## triclinic Y4PdO7 (P-1, No. 2)
r²SCAN shifted to the HSE06 gap results
static refractive index n(0): 2.09
optical dielectric constant: 4.36
index of refraction at 589 nm: 2.15
double refraction at long wavelengths: 0.211
refractive-index anisotropy at 589 nm: 0.273
V-number: 21

## monoclinic RbTaOBr4 (C2, No. 5)
r²SCAN+rVV10 results
main component V_zz of the EFG tensor at Rb: 3.08 ×10²¹ V/m²
electric field gradient asymmetry η at the rubidium nucleus: 0.60
Rb quadrupolar coupling magnitude: 9.95 MHz
highest-frequency Rb NQR line: 5.27 MHz
main component V_zz of the EFG tensor at Ta: -55.2 ×10²¹ V/m²
electric field gradient asymmetry η at the tantalum nucleus: 0.11

## monoclinic Cs2CdI4 (P21/m, No. 11)
r²SCAN+rVV10 results
elastic constant C46: 1.3 GPa

## michenerite (BiPdTe)
r²SCAN+rVV10 results
ε′(633 nm): 1.4
imaginary part of the dielectric function at 633 nm: 22